First-principles data

vdW-DF2 predicts that acetic acid adsorbed on Ir(111), with a quarter layer of O in fcc hollows (2×2) (coverage 0.98 per nm², intact) (remark: at best metastable, as a reacted form is lower in r2SCAN+rVV10) has a shortest bond length between an O atom of the adsorbate and an Ir atom of the surface of 2.28 angstrom.